DFT-PBEsol gives Cu4SrCS [P-6m2] an average DOS within approximately ±0.2 eV of the Fermi level of 0.235 states/eV per atom.
PET-OMat-S (machine-learned potential) predicts that Nb15V [Cmmm] (under +6.75% shear between [001] and [100]) has an energy relative to the unstrained structure of 2.304 meV per atom and a shear stress of 1.145 GPa.
DFT-PBEsol predicts that Ti3NbMn4 [Fmmm] has a volumetric mass density of 7.285 g/cc, an average nearest-neighbor distance of 2.556 Å, a unit cell dimension a of 5.926 Å, a cell parameter along the b axis of 8.371 Å, a c-axis lattice parameter of 16.77 Å and a Nb-site bond length averaged over the 8 nearest neighbours of 2.566 Å.
MS2 gives SnPtSe4 [C2/m] (remark: doubtful: it includes the strain energy of another functional's geometry) a formation enthalpy of -0.4 eV/atom.
DFT (r2SCAN) predicts that KIn2GaI4 [P2/m] has a Voigt–Reuss–Hill shear modulus of 6.34 GPa, a Hill Young's modulus E_H of 16.72 GPa, a VRH Poisson's ratio of 0.318, a longitudinal wave velocity of the polycrystalline aggregate of 2.370 km/s and a shear sound speed (polycrystalline) of 1.224 km/s.
DFT (r2SCAN) gives BaPdSb2 [Cmcm] a formation enthalpy of -0.9 eV/atom.
hybrid DFT (HSE06) predicts that Ag15P4S16Cl3 [I-43d] has a theoretical smallest direct gap of 2.564 eV.
B3LYP gives Ca2Zn3S3Te2 [R3m] a theoretical smallest direct gap of 1.769 eV.
hybrid DFT (HSE06) gives Ni2CuIn5 [Imm2] (P = 8 GPa) a volume of 18 Å^3/atom.
DFT (r2SCAN) gives TaV2C2 [R-3m] (+1.6% biaxial strain in the (11-20) plane) an average DOS within approximately ±0.2 eV of the Fermi level of 0.526 states/eV per atom, an energy relative to the unstrained structure of 9.345 meV per atom and a mean biaxial stress (tension positive) of 8.300 GPa.
RS-DDH predicts that CdAt2 [P6_3mc] has a theoretical bandgap energy of 2.2 eV.
r²SCAN-L predicts that NbPd [P4/mmm] has a volume of 16 Å^3/atom.